Q: What does r²SCAN give for MgCa₂PAs (space group Cmc2₁) (+2.4% (010) biaxial strain)?
A: The longest distance from Mg to its first shell of neighbours is 2.740 Å and the strain normal to the (010) plane is -1.598 %.